Q: What does RPBE give for a single Ni atom adsorbed on Ru(0001) (remark: the same calculation in r2SCAN+rVV10 missed its lab check on barriers)?
A: The hopping diffusion barrier in the easiest direction is 0.233 eV.